Simulation summary

LaAg8Cu4 (C2/m) was studied in GGA-PBEsol, where its near-Fermi-level density of states (DOS, window half-width ≈ 0.4 eV) equals 0.355 states/eV per atom.
Within GGA-PBEsol, a neutral Ge vacancy in Y3PtAl3Ge2 (P-62m) (27-atom cell) is found to have a near-Fermi-level density of states (DOS, window half-width ≈ 0.4 eV) of 0.397 states/eV per atom.
Within HISS, RuNi2Cu (P-6m2) is found to have a near-Fermi-level density of states (DOS, window half-width ≈ 0.4 eV) of 0.572 states/eV per atom.
Within r²SCAN, the point defect Ru(Ti) in NiAs-type titanium monoselenide (P63/mmc) (1 out of 18) is found to have a near-Fermi-level density of states (DOS, window half-width ≈ 0.4 eV) of 0.746 states/eV per atom.
LuPt2Si2 (P4/nmm) was studied in GGA-PBEsol, where its near-Fermi-level density of states (DOS, window half-width ≈ 0.4 eV) equals 0.439 states/eV per atom.
Within optB88-vdW, the point defect Y(Zr) in Be17Zr2 (R-3m) (1 out of 4) is found to have a near-Fermi-level density of states (DOS, window half-width ≈ 0.4 eV) of 0.168 states/eV per atom.
Within HSE12, WPt2Ge3 (Pmc21) is found to have a near-Fermi-level density of states (DOS, window half-width ≈ 0.4 eV) of 0.155 states/eV per atom.
The neutral point defect Vac(V) in V2MoCr (P4/mmm) (32 atoms/cell) was studied in N12, where its near-Fermi-level density of states (DOS, window half-width ≈ 0.4 eV) equals 0.994 states/eV per atom.
Within v2-sregTM, the neutral point defect Ru(i) in Ru5Al6 (C2/m) (33 atoms/cell) is found to have a near-Fermi-level density of states (DOS, window half-width ≈ 0.4 eV) of 0.723 states/eV per atom.
The point defect Pt(Mo) in WC-type molybdenum monocarbide (1 out of 18) was studied in HSE, where its near-Fermi-level density of states (DOS, window half-width ≈ 0.4 eV) equals 0.189 states/eV per atom.
The neutral point defect V(Ge) (site 1 of 2) in SrLaIr4Ge4 (P4/mmm) (30 atoms/cell) was studied in HSE, where its near-Fermi-level density of states (DOS, window half-width ≈ 0.4 eV) equals 0.302 states/eV per atom.
Within HSE, TaMo7 (R-3m) is found to have a near-Fermi-level density of states (DOS, window half-width ≈ 0.4 eV) of 0.387 states/eV per atom.
Within r2SCAN+rVV10, the neutral point defect V(As) (next to 3 Ir and 6 Zr) in ZrIrAs (P31m) (27 atoms/cell) is found to have a near-Fermi-level density of states (DOS, window half-width ≈ 0.4 eV) of 0.539 states/eV per atom.
Within GGA-PBEsol, the neutral point defect Rh(i) in SrRh6SiAs3 (P-6m2) (33 atoms/cell) is found to have a near-Fermi-level density of states (DOS, window half-width ≈ 0.4 eV) of 0.426 states/eV per atom.
Within r²SCAN, the point defect Ga(Ta) in alpha-tantalum hemicarbide (1 out of 18) is found to have a near-Fermi-level density of states (DOS, window half-width ≈ 0.4 eV) of 0.259 states/eV per atom.
Pd5Pt3Si (Imm2) was studied in GGA-PBEsol, where its near-Fermi-level density of states (DOS, window half-width ≈ 0.4 eV) equals 0.978 states/eV per atom.